Calculated properties

* ScInAl (P6̄m2, no. 187): optB88-vdW electronic DOS in a window of about ±0.4 eV centered on the Fermi energy 0.460 states/eV per atom
* LiNbFeSn (F4̄3m, no. 216), Co_Fe, 1 of 8 replaced: r2SCAN (remark: doubtful) cell length a 6.142 Å, avg. dopant–NN distance (8 neighbors) 2.668 Å, volume change per atom 1.126 %